First-principles data

When hafnium cobalt oxide (Hf3CoO) (Cmcm) is calculated with PET-OMat-S (machine-learned potential), the bulk elastic modulus is 141 GPa.
When SbGaF6 (R-3) is calculated with DFT (PBEsol), the bulk elastic modulus is 16 GPa.
We ran B1WC on intermetallic MgTiIrAl (F-43m) and found that its bulk elastic modulus is 169 GPa.
When lutetium nickel carbide (LuNiC2) (P4/nmm) is calculated with DFT (PBEsol), the bulk elastic modulus is 196 GPa.